compound	symmetry	case	method	remark	result
4H-SiC	P6$_3$mc	complex of a substitutional aluminum impurity at the silicon site and a substitutional boron impurity at the silicon site (Al$_{\mathrm{Si}}$–B$_{\mathrm{Si}}$), 4H polytype, charge -1, spin 1/2, on the hexagonal site of Si and the quasi-cubic site of Si, about Cs symmetry, nucleus: C with 1 B at 1.60 Å, 2 Si at 1.86 to 1.87 Å and 1 Al at 2.02 Å, 3.19 Å from the atom with the most spin	r2SCAN on HSE06 geometries	in a test radical the isotropic part was over 25% off the all-electron value	isotropic ¹³C hyperfine coupling a 18.0 MHz; axial ¹³C hyperfine coupling b (A∥ = a + 2b) 6.30 MHz
C	Fd$\bar{3}$m	complex of a substitutional beryllium atom and a substitutional beryllium atom (Be$_{\mathrm{C}}$–Be$_{\mathrm{C}}$), charge +1, spin 1/2, about Cs symmetry, nucleus: C with 4 C at 1.51 to 1.56 Å, 1.51 Å from the atom with the most spin	DD-PBE0 on HSE06 geometries	-	isotropic ¹³C hyperfine coupling a -10.4 MHz; axial ¹³C hyperfine coupling b (A∥ = a + 2b) 1.39 MHz; net spin on the atom (in its Voronoi cell) 0.001 electrons